First-principles data

Task: estimate the GGA-PBEsol result for Ta$_2$Nb$_2$CN$_3$ (Cm, no. 8) (-3% [100] uniaxial strain).
Answer: mean atomic volume 10.4 Å3/atom

Q: What does GGA-PBEsol give for Zr3TiIn2C2 (P3m1) (remark: without LO-TO splitting)?
A: The highest optical phonon frequency at Γ is 602 cm-1.

Q: What does r²SCAN give for Cd$_2$Hg$_3$S$_2$Se$_3$ (Cm, no. 8) ((100) plane strained biaxially by -2.4%)?
A: The largest S–ligand distance in the first coordination shell is 2.587 angstrom and the (100) out-of-plane strain is 2.796 %.

Task: estimate the HSE result for Ba$_2$LaSbO$_6$ (Fm$\bar{3}$m, no. 225).
Answer: calculated min. direct gap 5.901 eV

Task: estimate the r²SCAN result for La2GaO2 (I4/mmm).
Answer: mass per unit volume 5.576 g/cc, mean NN distance 2.619 angstrom, cell parameter a 4.060 angstrom, lattice constant c 13.71 angstrom and mean bond length between the Ga site and its 20 nearest neighbours 3.855 angstrom

Q: What does EAM (force field) give for Co3CuAl2 (P3m1) (remark: doubtful: it relaxed to a cell whose proportions differ from the given one's by over 8%)?
A: The mean atomic volume is 12.9 Å3/atom.

Q: What does GGA-PBEsol give for Ca$_4$CdSn$_2$ (R$\bar{3}$m, no. 166) (at p = 4 GPa)?
A: The mean atomic volume is 27.4 Å3/atom.

Q: What does DFT-LDA give for Sc$_4$TeS$_2$ (Cmcm, no. 63) (remark: doubtful: it includes the strain energy of another functional's geometry)?
A: The enthalpy of formation is -1.67 eV per atom.